GGA-PBEsol gives monoclinic ZrO2 [P21/c] (-0.75% uniaxial strain along [010]) (remark: doubtful) a harmonic average of the effective mass of holes over crystal directions of 2.505 m₀.